Calculated properties

amorphous Ga-Zn mixed oxide with a molar Ga-to-Zn ratio of 5:1, O atom (bonded to 3 Ga; 2.73 Å from the defect) at an O vacancy holding one H (charge +1; as H on metal; the missing O was bonded to 3 Ga; nearest metals Ga at 1.8 Å, Ga at 2.0 Å, Ga at 2.0 Å, Zn at 3.2 Å and Ga at 3.4 Å) by DFT (r2SCAN) (remark: such values missed their lab check; a learned potential made the glass; includes a lasting rearrangement of the glass) -> quadrupole coupling C_Q of ¹⁷O 5.69 MHz, field-gradient asymmetry η 0.39
hydroxylated monoclinic ZrO2(-111), with 4.5 bridging OH per nm², reaction O-H* + MoO2Cl2 → O-MoO2Cl* + HCl, 1.33 nm² cell, gas at 10 Pa by transition-state theory on optB88-vdW//r²SCAN+rVV10 (remark: not checked against measurements) -> Arrhenius activation energy of desorption of the gaseous product (250 °C) 0.59 eV, log10 of the rate constant of desorption of the gaseous product in s⁻¹ (250 °C) 9.7
wet-etch step in which HF in water breaks the Si-N bond of the SiCN cluster model Si(NH$_{2}$)$_{3}$-N(CH$_{3}$)SiH$_{3}$, 1 M etchant, 3 more waters treated explicitly, associative channel by ωB97M-V/SMD//B3LYP-D4 (remark: this method missed its lab check) -> electronic energy of the reactant complex relative to the separated reactants -63.5 kJ/mol, electronic energy of the first transition state relative to the separated reactants (Si-F forms) -50.5 kJ/mol, electronic energy of the first intermediate relative to the separated reactants (adduct) -115.8 kJ/mol, electronic energy of the second transition state relative to the separated reactants (H transfer) -69.1 kJ/mol, electronic energy of the second intermediate relative to the separated reactants (adduct) -68.6 kJ/mol, electronic energy of the third transition state relative to the separated reactants (H transfer) -55.1 kJ/mol
arsenic-substituted Al$_{0.67}$Sc$_{0.33}$N in the wurtzite structure at an anion-site concentration of 4.17%, zero external stress, random alloy modelled by one Al$_{32}$Sc$_{16}$N$_{46}$As$_{2}$ SQS, no domain walls by DFT (PBEsol) (remark: not checked against measurements) -> piezoelectric constant e33 2.10 C/m², piezoelectric constant e31 -0.62 C/m², piezoelectric constant e15 -0.27 C/m², piezoelectric constant e31,f of a clamped film -1.74 C/m²